According to r2SCAN+rVV10, the reaction O-H* + SiH3(NSi2H6) → O-SiH2(NSi2H6)* + H2 (first ligand exchange) on α-cristobalite SiO2(101) with a single-silanol surface concentration of 4.9 × 10¹⁴ cm⁻² (calculated in a cell of 1.63 square nanometers) has a post-reaction bond distance R(Si-O) of the newly formed bond of 1.64 angstrom.